Calculated properties

GGA-PBEsol run on cubic Ti₂C, +3% (001) biaxial strain finished: average DOS within approximately ±0.4 eV of the Fermi level = 0.580 states/eV per atom
GGA-PBE run on Hf4CN2 (Cmme) finished: average DOS within approximately ±0.4 eV of the Fermi level = 0.462 states/eV per atom